Computed values

When Sc₃Ag₂Zn₃ (space group P6̄2m) is calculated with r2SCAN, the number of 3d electrons per scandium atom in filled states is 2.0, the scandium 3d band centre (filled states only, Fermi level at zero) is -1.66 eV, the number of 4d electrons per silver atom in filled states is 9.7, the silver 4d band centre (filled states only, Fermi level at zero) is -5.75 eV, the number of 3d electrons per zinc atom in filled states is 10 and the zinc 3d band centre (filled states only, Fermi level at zero) is -7.27 eV.

We ran r2SCAN on Y2CuGa2Ge (space group P-6m2) and found that its K0 is 87 GPa.